DFT results

LDA predicts that cubic RhY2 (space group Fm-3m) has a D(E) averaged from about 0.2 eV below to about 0.2 eV above E_F of 0.979 states/eV per atom and a mean magnitude of the group velocity on the Fermi surface of 4.229 10⁵ m/s.

TM predicts that tetragonal Fe4W (space group I4/mmm) has a D(E) averaged from about 0.2 eV below to about 0.2 eV above E_F of 0.618 states/eV per atom, a spin polarization ratio near the Fermi energy of 21.41 % and a largest on-site spin moment of 2.507 μB.

PBEsol predicts that Ti3RuCN3 (space group P4mm) (on the lattice of Ti3NbCN3) has a D(E) averaged from about 0.2 eV below to about 0.2 eV above E_F of 0.450 states/eV per atom.

vdW-DF3-opt2 gives orthorhombic AlZn2AgSr (space group Imm2) a D(E) averaged from about 0.2 eV below to about 0.2 eV above E_F of 0.526 states/eV per atom.

BEEF-vdW gives YHfPt4Si2 (space group P-6m2) a D(E) averaged from about 0.2 eV below to about 0.2 eV above E_F of 0.212 states/eV per atom.

PBEsol gives CoB (space group Pnma) (-1.6% biaxial strain in the (001) plane) a D(E) averaged from about 0.2 eV below to about 0.2 eV above E_F of 0.177 states/eV per atom, an E(ε) − E(0) of 6.613 meV/atom and a ⟨σ_∥⟩ (tension positive) of -9.077 GPa.

optB88-vdW predicts that orthorhombic PtTe2 (space group Pnnm) has a D(E) averaged from about 0.2 eV below to about 0.2 eV above E_F of 0.726 states/eV per atom.

TM predicts that hexagonal GaMg2 (space group P-62m) (on the lattice of Mg2Si) (remark: doubtful) has a D(E) averaged from about 0.2 eV below to about 0.2 eV above E_F of 0.484 states/eV per atom.